splitting of CH₂OH* into co-products CH₂* and OH* on the (321) face of molybdenum / optB88-vdW//rev-vdW-DF2 (remark: the same calculation in rev-vdW-DF2 missed its lab check) / E_a from the adsorbed reactant: 0.22 eV
decomposition of surface-bound CH₃C(C)CH₃ to surface-bound CH₃C(C)CH₂ and hydrogen adatom on Ru(10-11) / RPBE//rev-vdW-DF2 / E_a from the adsorbed reactant: 0.43 eV
the reaction Rh(C2H4)2(Cp)* → Rh(C2H4)(Cp)* + C2H4* on Rh(111) precovered with 3.8 NH per nm², 1.57 nm² cell / RPBE//rev-vdW-DF2 (remark: only an estimate, as no saddle converged; the reactant is unbound in this method, so this means little) / E_a from the adsorbed reactant: 0.99 eV
decomposition of surface-bound CH₃CN to surface-bound CH₃C and nitrogen adatom on Ir(111) / RPBE//rev-vdW-DF2 / E_a from the adsorbed reactant: 0.96 eV / transition-state energy relative to the gas-phase reactant: 0.57 eV